Calculated properties

bare NiAl(110), surface Ni atom (bonded to 6 Al and 3 Ni, and to S of the adsorbate; 0.1 Å below the adsorbate-free surface's top heavy atom) beside intact adsorbed SO2, coverage 1.08 per nm²
functional: r2SCAN+rVV10
shortest Ni–Al bond: 2.35 angstrom
length of the longest nickel–aluminum bond: 2.69 angstrom
shortest Ni–Ni bond length: 2.69 angstrom
longest Ni–Ni bond length: 2.78 angstrom
distance from surface Ni to the bonded S atom of the adsorbate: 2.15 angstrom